Computed values

Nb2 O6 Sr1 in Amm2 by r2SCAN meta-GGA -> magnetic moment 0.0 μB/atom
Cu2 Mn1 in C2/m by r2SCAN meta-GGA -> magnetic moment 0.0 μB/atom
Cu4 Se5 W1 in Cm by r2SCAN+rVV10 -> magnetic moment 0.0 μB/atom
S1 Sb2 Se3 Sn1 in Pm by r2SCAN+rVV10 -> magnetic moment 0.0 μB/atom
Al1 Ni4 S4 in P4̄3m by r2SCAN meta-GGA -> magnetic moment 0.5 μB/atom
V2ZnSn2 in P3m1 by r2SCAN meta-GGA (remark: the magnetic order is undecided) -> magnetic moment 0.2 μB/atom
N1 Na1 O1 Si1 in Pna2₁ by r2SCAN meta-GGA -> magnetic moment 0.0 μB/atom
Cu1 La2 O5 Sr1 in Pnnm by r2SCAN meta-GGA -> magnetic moment 0.0 μB/atom